Crystal, Space group, Functional, Enthalpy of formation [eV per atom]
ZnAlPS, "Cc, no. 9", r²SCAN, -0.85
Sc8NiRuPd5Hg, "P4/nmm, no. 129", r²SCAN, -0.73
Mg4CdTe5 (magnesium cadmium telluride), "P3m1, no. 156", r²SCAN+rVV10, -0.93
MoMn2FeSn8 intermetallic, "P422, no. 89", r²SCAN, 0.06
ZnThSe3 (zinc thorium selenide), "Cmcm, no. 63", r²SCAN, -1.46
Zr2AlSi2 (zirconium aluminum silicide), "Immm, no. 71", r²SCAN, -0.79
Be2BPN4, "I-4, no. 82", r²SCAN, -1.19
Ga7Al8SbAs16, "R3m, no. 160", r²SCANh, -0.47